KNaMnH6 (F-43m); HSE06 (remark: doubtful: it includes the strain energy of another functional's geometry); alloy formation enthalpy from the Fm-3m parent compounds K$_{2}$MnH$_{6}$ and Na$_{2}$MnH$_{6}$: 16.34 meV/atom